First-principles data

The (110) surface of Mn2GaGe (I4mm) (3.8 Å film) was studied in HSE03 (remark: doubtful: it includes the strain energy of another functional's geometry), where its E_surf equals 0.94 J/m^2.

The (110) facet of Ni2CuAl (Pmmm, #47) (10.3 Å slab) was studied in PET-OMat-S (machine-learned potential), where its E_surf equals 1.72 J/m^2.

Within MACE-MPA-0 (machine-learned potential), the (110) facet of MgPb4Se5 (C2/m, #12) (12.0 Å slab) is found to have an E_surf of 0.28 J/m^2.

Within HSE06, the (100) facet of Pt5Ge2 (C2/c, #15) (10.7 Å slab) (remark: doubtful: it includes the strain energy of another functional's geometry) is found to have an E_surf of 1.09 J/m^2.

Within r²SCAN, the (001) facet of ZrMoSi (Pnma, #62) (12.3 Å slab) is found to have an E_surf of 2.53 J/m^2.

Within HSE06, the (001) facet of VNbO4 (C2/m, #12) (18.7 Å slab) is found to have an E_surf of 0.72 J/m^2.

Within rev-vdW-DF2, the (100) facet of rhodium(III) oxide (Pbcn, #60) (10.8 Å slab) (remark: doubtful: it includes the strain energy of another functional's geometry) is found to have an E_surf of 1.78 J/m^2.

Within r2SCAN+rVV10, the (10-10) facet of Ni2InGa2 (P-3m1, #164) (11.0 Å slab) is found to have an E_surf of 1.82 J/m^2.

Within r²SCAN, the (100) facet of Fr2VOF5 (I4mm, #107) (12.7 Å slab) is found to have an E_surf of 0.15 J/m^2.

The (10-10) surface of Ti3TaSn2 (P-3m1) (16.1 Å film) was studied in rVV10 (remark: doubtful: it includes the strain energy of another functional's geometry), where its E_surf equals 1.74 J/m^2.

The (11-20) facet of SnGe4S4Te (R3m, #160) (7.8 Å slab) was studied in HSE06 (remark: doubtful: it includes the strain energy of another functional's geometry), where its E_surf equals 0.00 J/m^2.

Within PBEsol, the (001) facet of MnCoGe (Pnma, #62) (7.0 Å slab) is found to have an E_surf of 2.33 J/m^2.

Within r2SCAN+SOC, the (101) facet of Ta2NbAl2 (P4/mbm, #127) (12.4 Å slab) (remark: doubtful: it includes the strain energy of another functional's geometry) is found to have an E_surf of 2.61 J/m^2.

Within r²SCAN, the (11-20) surface of Ge4C (R-3m) (7.4 Å film) is found to have an E_surf of 0.82 J/m^2.

Within PET-MAD-S 1.6 (machine-learned potential), the (11-20) facet of AuAg (P-6m2, #187) (8.6 Å slab) is found to have an E_surf of 1.05 J/m^2.

The (110) facet of La2ScZn (P4mm, #99) (10.0 Å slab) was studied in r²SCAN, where its E_surf equals 0.83 J/m^2.